{"formula": "gaseous ZnMe(SH)", "case": "name: methyl(sulfanyl)zinc", "xc": "G0W0@ωB97X-D3(BJ)//ωB97X-D3(BJ)", "remark": "not checked against measurements", "vertical ionization energy from occupied level 8 (counted from the HOMO, degenerate levels as one) [eV]": 22.0, "vertical ionization energy from occupied level 9 (counted from the HOMO, degenerate levels as one) [eV]": 22.1}
{"formula": "gaseous AlH2Ph", "case": "name: dihydrido(phenyl)aluminium", "xc": "G0W0@ωB97X-D3(BJ)//ωB97X-D3(BJ)", "remark": "not checked against measurements", "vertical ionization energy from occupied level 8 (counted from the HOMO, degenerate levels as one) [eV]": 14.5, "vertical ionization energy from occupied level 9 (counted from the HOMO, degenerate levels as one) [eV]": 15.0, "vertical ionization energy from occupied level 10 (counted from the HOMO, degenerate levels as one) [eV]": 15.5, "vertical ionization energy from occupied level 11 (counted from the HOMO, degenerate levels as one) [eV]": 17.2, "vertical ionization energy from occupied level 12 (counted from the HOMO, degenerate levels as one) [eV]": 19.5, "vertical ionization energy from occupied level 13 (counted from the HOMO, degenerate levels as one) [eV]": 23.4}
{"formula": "gaseous AlMe2(CF3)", "case": "name: dimethyl(trifluoromethyl)aluminium", "xc": "G0W0@ωB97X-D3(BJ)//ωB97X-D3(BJ)", "remark": "not checked against measurements", "vertical ionization energy from occupied level 8 (counted from the HOMO, degenerate levels as one) [eV]": 15.1, "vertical ionization energy from occupied level 9 (counted from the HOMO, degenerate levels as one) [eV]": 16.2, "vertical ionization energy from occupied level 10 (counted from the HOMO, degenerate levels as one) [eV]": 18.7, "vertical ionization energy from occupied level 11 (counted from the HOMO, degenerate levels as one) [eV]": 19.2, "vertical ionization energy from occupied level 12 (counted from the HOMO, degenerate levels as one) [eV]": 22.4, "vertical ionization energy from occupied level 13 (counted from the HOMO, degenerate levels as one) [eV]": 22.6}
{"formula": "gaseous AlMe2(CH2Ph)", "case": "name: (benzyl)dimethylaluminium", "xc": "G0W0@ωB97X-D3(BJ)//ωB97X-D3(BJ)", "remark": "not checked against measurements", "vertical ionization energy from occupied level 8 (counted from the HOMO, degenerate levels as one) [eV]": 13.8, "vertical ionization energy from occupied level 9 (counted from the HOMO, degenerate levels as one) [eV]": 14.1, "vertical ionization energy from occupied level 10 (counted from the HOMO, degenerate levels as one) [eV]": 14.4, "vertical ionization energy from occupied level 11 (counted from the HOMO, degenerate levels as one) [eV]": 15.4, "vertical ionization energy from occupied level 12 (counted from the HOMO, degenerate levels as one) [eV]": 16.9, "vertical ionization energy from occupied level 13 (counted from the HOMO, degenerate levels as one) [eV]": 18.9}
{"formula": "gaseous AlMe3(AsH3)", "case": "name: (arsine)trimethylaluminium", "xc": "G0W0@ωB97X-D3(BJ)//ωB97X-D3(BJ)", "remark": "not checked against measurements", "vertical ionization energy from occupied level 8 (counted from the HOMO, degenerate levels as one) [eV]": 21.2, "vertical ionization energy from occupied level 9 (counted from the HOMO, degenerate levels as one) [eV]": 21.4, "vertical ionization energy from occupied level 10 (counted from the HOMO, degenerate levels as one) [eV]": 21.8}
{"formula": "gaseous AlCl3(SMe2)", "case": "name: trichloro(dimethyl sulfide)aluminium", "xc": "G0W0@ωB97X-D3(BJ)//ωB97X-D3(BJ)", "remark": "not checked against measurements", "vertical ionization energy from occupied level 8 (counted from the HOMO, degenerate levels as one) [eV]": 14.3, "vertical ionization energy from occupied level 9 (counted from the HOMO, degenerate levels as one) [eV]": 15.0, "vertical ionization energy from occupied level 10 (counted from the HOMO, degenerate levels as one) [eV]": 15.7, "vertical ionization energy from occupied level 11 (counted from the HOMO, degenerate levels as one) [eV]": 16.1, "vertical ionization energy from occupied level 12 (counted from the HOMO, degenerate levels as one) [eV]": 16.6, "vertical ionization energy from occupied level 13 (counted from the HOMO, degenerate levels as one) [eV]": 16.9}
{"formula": "gaseous In(NCO)", "case": "name: (isocyanato)indium", "xc": "G0W0@ωB97X-D3(BJ)//ωB97X-D3(BJ)", "remark": "not checked against measurements", "vertical ionization energy from occupied level 8 (counted from the HOMO, degenerate levels as one) [eV]": 27.5, "vertical ionization energy from occupied level 9 (counted from the HOMO, degenerate levels as one) [eV]": 32.7}
{"formula": "gaseous SnF4(OMe2)", "case": "name: (dimethyl ether)tetrafluorotin", "xc": "G0W0@ωB97X-D3(BJ)//ωB97X-D3(BJ)", "remark": "not checked against measurements", "vertical ionization energy from occupied level 8 (counted from the HOMO, degenerate levels as one) [eV]": 15.6, "vertical ionization energy from occupied level 9 (counted from the HOMO, degenerate levels as one) [eV]": 15.8, "vertical ionization energy from occupied level 10 (counted from the HOMO, degenerate levels as one) [eV]": 16.3, "vertical ionization energy from occupied level 11 (counted from the HOMO, degenerate levels as one) [eV]": 18.0, "vertical ionization energy from occupied level 12 (counted from the HOMO, degenerate levels as one) [eV]": 18.0, "vertical ionization energy from occupied level 13 (counted from the HOMO, degenerate levels as one) [eV]": 18.1}
{"formula": "gaseous InH(NH2)2", "case": "name: diamidohydridoindium", "xc": "G0W0@ωB97X-D3(BJ)//ωB97X-D3(BJ)", "remark": "not checked against measurements", "vertical ionization energy from occupied level 8 (counted from the HOMO, degenerate levels as one) [eV]": 24.3, "vertical ionization energy from occupied level 9 (counted from the HOMO, degenerate levels as one) [eV]": 26.0}
{"formula": "gaseous AlMe3(py)", "case": "name: trimethyl(pyridine)aluminium", "xc": "G0W0@ωB97X-D3(BJ)//ωB97X-D3(BJ)", "remark": "not checked against measurements", "vertical ionization energy from occupied level 8 (counted from the HOMO, degenerate levels as one) [eV]": 14.0, "vertical ionization energy from occupied level 9 (counted from the HOMO, degenerate levels as one) [eV]": 14.8, "vertical ionization energy from occupied level 10 (counted from the HOMO, degenerate levels as one) [eV]": 15.7, "vertical ionization energy from occupied level 11 (counted from the HOMO, degenerate levels as one) [eV]": 17.1, "vertical ionization energy from occupied level 12 (counted from the HOMO, degenerate levels as one) [eV]": 17.2, "vertical ionization energy from occupied level 13 (counted from the HOMO, degenerate levels as one) [eV]": 18.8}
{"formula": "gaseous GaCl2(iPr-amd)", "case": "name: dichloro(N,N'-diisopropylacetamidinato)gallium", "xc": "G0W0@ωB97X-D3(BJ)//ωB97X-D3(BJ)", "remark": "not checked against measurements", "vertical ionization energy from occupied level 8 (counted from the HOMO, degenerate levels as one) [eV]": 12.7, "vertical ionization energy from occupied level 9 (counted from the HOMO, degenerate levels as one) [eV]": 12.9, "vertical ionization energy from occupied level 10 (counted from the HOMO, degenerate levels as one) [eV]": 13.3, "vertical ionization energy from occupied level 11 (counted from the HOMO, degenerate levels as one) [eV]": 14.0, "vertical ionization energy from occupied level 12 (counted from the HOMO, degenerate levels as one) [eV]": 14.6, "vertical ionization energy from occupied level 13 (counted from the HOMO, degenerate levels as one) [eV]": 15.2}
{"formula": "gaseous SnF4(NHMe2)", "case": "name: (dimethylamine)tetrafluorotin", "xc": "G0W0@ωB97X-D3(BJ)//ωB97X-D3(BJ)", "remark": "not checked against measurements", "vertical ionization energy from occupied level 8 (counted from the HOMO, degenerate levels as one) [eV]": 15.3, "vertical ionization energy from occupied level 9 (counted from the HOMO, degenerate levels as one) [eV]": 15.5, "vertical ionization energy from occupied level 10 (counted from the HOMO, degenerate levels as one) [eV]": 16.0, "vertical ionization energy from occupied level 11 (counted from the HOMO, degenerate levels as one) [eV]": 16.0, "vertical ionization energy from occupied level 12 (counted from the HOMO, degenerate levels as one) [eV]": 17.0, "vertical ionization energy from occupied level 13 (counted from the HOMO, degenerate levels as one) [eV]": 17.4}